We ran rev-vdW-DF2 on the reaction CNH2* → NH2* + C* on Al/Cu-terminated θ-CuAl2(101) and found that its C-N distance in the transition state (breaking bond) is 2.24 Å, its magnitude of the transition state's imaginary frequency (rigid slab) is 309 cm-1, its net Bader charge on the adsorbate in the transition state is -2.59 e and its zero-point correction to the forward barrier is -0.10 eV.